According to PBEsol, in-plane Zn diffusion at the Rh(111)/TiN(111) coincidence interface (Ti-terminated TiN) (matched at 16:13 surface cells, rotated by 13.9°, TiN strained by -0.4% and -0.4%) (remark: the same calculation in r2SCAN missed its lab check; an idealized interface; metastable, as the host can rebuild around the defect) has an energy of the pair of substitutional Zn and a vacancy on Rh sites above the most stable state of Zn there of 1.48 eV.